Simulation summary

At the ωB97M-V//r2SCAN+rVV10 level, the reaction O-H* + Hf(NMe2)4 → O-Hf(NMe2)3* + HNMe2 (Hf(NMe2)4 = tetrakis(dimethylamido)hafnium) at a full inhibitor layer of trimethoxy(phenyl)silane (bound by SiPh(OMe)3 + H* → SiC8H11O2* + CH4O; 2.1 per nm²), less one molecule per cell, on amorphous SiO2 with 4.1 OH per nm² (1.45 nm² cell) (remark: not checked against measurements; one patch of a glass that a learned potential made; the reference layer relaxed to a lower form; the slab has a lower form) shows a ΔE, separated reactants → adsorbed products of -2.53 eV and an E(separated products) − E(separated reactants) of -1.70 eV.
At the r²SCAN level, a Zn atom (bonded to 4 O; 2.78 Å from the defect) at an O vacancy (charge 0; the missing O was bonded to 1 Ga and 2 Zn; nearest metals Ga at 1.5 Å, Zn at 1.7 Å, Zn at 2.8 Å, In at 3.1 Å and Ga at 3.6 Å) in InGaZnO4 (amorphous, low density, 4.75 g/cm³) (remark: not checked against measurements; a learned potential made the glass; with the core hole its sign may differ) shows an initial-state ΔBE(Zn 1s) vs. the Zn mean in the defect-free film of -0.05 eV and an initial-state Zn 1s core-level shift (CLS) from the same atom's binding energy in the pristine structure of 0.41 eV.